Calculated properties

transition-state theory on HSE06-D3(BJ)//r2SCAN+rVV10 run on amorphous SiO2 with 4.1 OH per nm², RuO4 adsorbed on a full inhibitor layer of butyl(dimethylamino)dimethylsilane (bound by SiMe2(nBu)(NMe2) + H* → SiC6H15* + C2H7N; 2.1 per nm²), 1.45 nm² cell (remark: not checked against measurements; one patch of a glass that a learned potential made; the slab has a lower form; with estimated vibrations) finished: Arrhenius activation energy of molecular desorption (250 °C) = 0.52 eV, log10 of the rate constant of molecular desorption in s⁻¹ (150 °C) = 9.2, log10 of the rate constant of molecular desorption in s⁻¹ (250 °C) = 10.4, log10 of the rate constant of molecular desorption in s⁻¹ (350 °C) = 11.2
transition-state theory on r2SCAN+rVV10 run on a-Si3N4 slab terminated by NH2 (4.3 nm⁻²) and NH (4.3 nm⁻²), Mo(CO)6 adsorbed on a full inhibitor layer of butanoic acid (bound by nPrCOOH + NH2* → C4H7O2* + NH3; 4.3 per nm²), 1.16 nm² supercell (remark: not checked against measurements; one patch of a glass that a learned potential made; the slab has a lower form; with estimated vibrations) finished: Arrhenius activation energy of molecular desorption (250 °C) = 0.40 eV, log10 of the prefactor of molecular desorption in s⁻¹ (250 °C) = 16.4, log10 of the rate constant of molecular desorption in s⁻¹ (150 °C) = 11.6, log10 of the rate constant of molecular desorption in s⁻¹ (250 °C) = 12.6